Calculated properties

Crystal, Space group, Case, Functional, Remark, Result
tetragonal CuFe2CoNi, P4mm, -, PET-OMat-S (machine-learned potential), without LO-TO splitting, highest zone-center phonon 290 cm⁻¹
monoclinic In3Al2Ga2N2As5, Cm, -, r2SCAN, -, density 5.326 g/cm³; mean distance to the nearest neighbour 2.230 Å; lattice constant a 16.85 Å; lattice constant b 3.932 Å; lattice constant c 9.539 Å; β of the conventional cell 111.9 °
tetragonal WMoPd4, P4/mmm, -, PBEsol, -, density of states within about 0.2 eV of the Fermi level 0.753 states/eV per atom
tetragonal Ni4FeAl5, P4/mmm, -, r2SCAN, -, calculated band gap 0.00 eV
rhombohedral MgLa2GeO6, R-3, -, PBEsol, -, volume 11.6 Å³ per atom
monoclinic Cu2Al9, P2_1/c, strained +6.75% in shear between [010] and [100], r2SCAN, -, mean distance to the nearest neighbour 2.485 Å; shortest distance from Al to its first shell of neighbours 2.429 Å; longest distance from Al to its first shell of neighbours 3.273 Å
Mg3Zn2S2Te3, Imm2, -, PBEsol, -, elastic Debye temperature 224.1 K
monoclinic Mg2SnBeSe4, C2/m, -, MS1, -, electron effective mass 0.37 electron masses
orthorhombic Sn3HfO8, C222, -, SG4, -, electron effective mass 0.32 electron masses
NaSrSb, P63/mmc, -, PBEsol, -, formation energy -0.78 eV per atom
monoclinic Pd3Se4, C2/m, -, WC, -, density of states within about 0.2 eV of the Fermi level 0.465 states/eV per atom
tetragonal Mo6InSi, P4/mmm, -, PET-OMAD-S (machine-learned potential), -, lowest optical phonon at the zone centre (negative if imaginary) -46.43 cm⁻¹
rhombohedral TlFeF6, R-3, -, PBEsol, -, electron effective mass 1.31 electron masses
tetragonal CaPdSn6, P4/mmm, -, rMGGAC, -, calculated band gap 0.00 eV
tetragonal Ba2SH2, I4/mmm, -, HSE06, -, calculated band gap 3.33 eV
orthorhombic CsRb2CdF5, Immm, (100) in-plane biaxial strain of -0.75%, PET-OMat-S+D3(BJ) (machine-learned potential), -, volume 21.2 Å³ per atom
tetragonal Y2AgCd, P4/mmm, -, PBEsol, -, density of states within about 0.2 eV of the Fermi level 1.000 states/eV per atom; mean Fermi velocity 2.792 10⁵ m/s
tetragonal Sr2Cu2MgO2Se2, I4/mmm, -, r2SCAN, -, hole mass (harmonic mean over directions) 0.660 m_e
tetragonal YVS4, I4_1/a, -, PBEsol, -, volume 20.9 Å³ per atom
monoclinic RuCo2Ni, Cm, "+4.5% (010) biaxial strain, out-of-plane dimension fixed", PBEsol, doubtful, energy relative to the unstrained cell 65.14 meV/atom
cubic FeCo3N, Pm-3m, uniaxial strain ε = +1.2% along [110], HSE06, -, magnetic moment 1.60 μB per atom
monoclinic Ru6Cu2IrCo6, Cm, -, HSE06, not the ground state, magnetic moment 1.43 μB per atom
trigonal Fe5Si, P-3m1, (0001) in-plane biaxial strain of +1%, WC, -, magnetic moment 1.60 μB per atom
rhombohedral SrCdSSe, R3m, -, HSE06, -, volume 25.1 Å³ per atom
ZrRh, Cmmm, -, r2SCAN, -, density 9.136 g/cm³; mean distance to the nearest neighbour 2.781 Å; lattice constant a 6.510 Å; lattice constant b 6.957 Å; lattice constant c 3.116 Å; mean distance from the Zr site to its 11 nearest neighbours 2.923 Å
monoclinic Au2CuSn4, C2/m, (010) in-plane biaxial strain of +1.5%, r2SCAN, -, lattice constant a 12.97 Å; lattice constant b 4.123 Å; lattice constant c 7.187 Å; density 9.676 g/cm³; mean distance to the nearest neighbour 2.717 Å; shortest distance from Cu to its first shell of neighbours 2.700 Å
trigonal Ca2SnTe3, P-3m1, -, PBEsol, -, formation energy -1.17 eV per atom
Au4Ag2In3, C2/m, -, PET-OMAD-S (machine-learned potential), without LO-TO splitting, highest zone-center phonon 166 cm⁻¹
In2SbAl2P5, I-4m2, on the lattice of In2GaAl2P5, r²SCAN+SOC, -, calculated band gap 0.00 eV
rhombohedral BaNiF6, R-3m, (0001) in-plane biaxial strain of +4.5%, DD-r²SCANH, -, calculated band gap 6.23 eV
trigonal Ca3Ag2Sn2As4, P-3m1, fixed Ca3Ag2Sn2P4 cell, rev-vdW-DF2, -, density of states within about 0.4 eV of the Fermi level 0.181 states/eV per atom
cubic ZnIn2, Fm-3m, -, r2SCAN, -, bulk modulus 50 GPa